Formula, Symmetry, Case, Theory, Remark, Result
Li₃Zn₂SbO₆, C2/m, -, r²SCAN, -, vib. entropy (50 K) 11 J/(mol K)
yttrium scandium nitride Y₂ScN₃, P3̄m1, "Mn_Sc, in the growth that favours it most", r²SCAN with HSE06 band edges, further charges may be stable, energy of formation for net charge +1 with the electron chemical potential at the VBM 0.27 eV; energy of formation for net charge 0 with the electron chemical potential at the VBM 1.15 eV
GaN/a-Ti₀.₉Dy₀.₁O₁.₉₅ interface, -, -, r²SCAN, a learned potential made the glass, insulator mass density ρ 3.939 g/cm^3; ion-clamped dielectric constant of the insulator 4.611
Cs₂KRhOF₅, I4mm, -, r²SCAN, -, local magnetic moment on Rh 0.34 Bohr magnetons; local magnetic moment on O 0.43 Bohr magnetons